Computed values

thermal ALD of MoSi2 on Si-terminated tetragonal MoSi2(112) using Mo(CO)6 and then SiH3CH3, doses: 10 Pa for 2 s then 100 Pa for 10 s, with 5 s purges; a mean-field microkinetic model on rev-vdW-DF2 (worse than guessing on published processes) (remark: this model missed its lab check; the model has no sink for the precursor's carbon, so any that stays limits growth; saturation is unsure, as dense layers rebuild the surface; no growth of MoSi2; that may be false, as this functional puts deposition too far uphill); net Mo growth per cycle (100 °C) 0.00 atoms/nm²; net Si growth per cycle (100 °C) 0.00 atoms/nm²
thermal ALD of Mo on Mo(110) from Mo(CO)6, then CH3CH2I, then H2, doses: 10 Pa for 2 s then 100 Pa for 10 s then 100 Pa for 10 s, with 5 s purges; a mean-field microkinetic model on rev-vdW-DF2 (worse than guessing on published processes) (remark: this model missed its lab check; the model has no sink for the precursor's carbon, so any that stays limits growth; saturation is unsure, as dense layers rebuild the surface; unlimited, CVD-like growth from an endless supply of gas, with solid C favoured; the precursor alone deposits more if its residues can form a compound; not yet steady); net Mo growth per cycle (300 °C) 6200 atoms/nm²